Computed values

[r2SCAN] U2CoC2H (Immm): unscreened plasma energy of free electrons = 2.86 eV, least unscreened plasma energy over polarisations = 1.47 eV, lowest plasmon = 17.02 eV, sunlight absorbed by an opaque piece = 50 %, daylight through a 10 nm film = 30 %, width of hyperbolic range = 0.00 eV
[r2SCAN+rVV10] barium strontium zinc sulfide (BaSrZnS₃) (Pnma): nearest neighbours (Zn–S) = 2.32 Å, nearest neighbours (Sr–S) = 2.92 Å, nearest neighbours (Ba–S) = 3.16 Å
[r2SCAN+rVV10] C₂₄H₃₈Si₂ (P1̄): bulk over shear modulus = 1.87, longitudinal sound speed = 3.91 km/s, transverse sound speed = 2.19 km/s, mean sound speed = 2.43 km/s, Debye temperature = 357 K, minimum lattice thermal conductivity = 1.1 W/(m K)
[r2SCAN] intermetallic MgIr₈ (I4/mmm) (remark: metallic, and in good metals electrons carry most of the heat): bulk over shear modulus = 1.69, longitudinal sound speed = 5.24 km/s, transverse sound speed = 3.01 km/s, mean sound speed = 3.34 km/s, Debye temperature = 409 K, minimum lattice thermal conductivity = 1.1 W/(m K)
[r2SCAN] NaVO2F2 (P21): quadrupole coupling size (V) = 5.96 MHz, highest NQR line (V) = 1.17 MHz
[r2SCAN] sodium copper uranium sulfide (Na₂Cu₂US₄) (C2/m): volume = 20.0 Å³/atom
[r2SCAN] intermetallic Ca₂LaAl₆ (P6/mmm): absorption of a small sphere in water (400 to 700 nm) = 16 μm²/μm³, absorption of a small sphere in water (700 to 1350 nm) = 5.7 μm²/μm³
[HSE06] sodium barium iridium oxide (NaBa₃IrO₆) (R3̄c): computed band gap = 1.46 eV
[r2SCAN] Ca₂Ru₂Si₂C (C2/m): bulk modulus = 97 GPa
[r2SCAN+rVV10] potassium magnesium zinc selenide (K₂MgZn₂Se₄) (C2/m): bulk over shear modulus = 1.74, longitudinal sound speed = 3.82 km/s, transverse sound speed = 2.18 km/s, mean sound speed = 2.42 km/s, Debye temperature = 248 K, minimum lattice thermal conductivity = 0.54 W/(m K)
[r2SCAN] Sc8OsAg2 (C2/m): states at Fermi level with spin-orbit coupling = 0.29 per eV per atom
[r2SCAN] strontium silicide (Sr₃Si₅) (Cmcm) (remark: metallic, and in good metals electrons carry most of the heat): bulk over shear modulus = 1.42, longitudinal sound speed = 5.16 km/s, transverse sound speed = 3.11 km/s, mean sound speed = 3.44 km/s, Debye temperature = 353 K, minimum lattice thermal conductivity = 0.75 W/(m K)
[r2SCAN] intermetallic ScVZn₄ (F4̄3m): reflectance (450 nm) = 56 %, reflectance (550 nm) = 57 %, reflectance (633 nm) = 54 %, reflectance (650 nm) = 53 %
[r2SCAN] intermetallic YCo₄Sn₁₂ (Im3̄): states at the Fermi level per eV per atom of its element (Y 4d) = 0.27, states at the Fermi level per eV per atom of its element (Co 3d) = 0.98, states at the Fermi level per eV per atom of its element (Sn 5s) = 0.052, states at the Fermi level per eV per atom of its element (Sn 5p) = 0.32
[r2SCAN] ordered CaIn₀.₇₅Ga₀.₂₅ (P4/mmm): states at the Fermi level per eV per atom of its element (Ca 3d) = 0.29, states at the Fermi level per eV per atom of its element (In 5s) = 0.043, states at the Fermi level per eV per atom of its element (In 5p) = 0.44, states at the Fermi level per eV per atom of its element (Ga 4s) = 0.041, states at the Fermi level per eV per atom of its element (Ga 4p) = 0.49
[r2SCAN] LuThPt2 (Amm2): resistivity times mean free path along worst axis = 20.5 ×10⁻¹⁶ Ω m²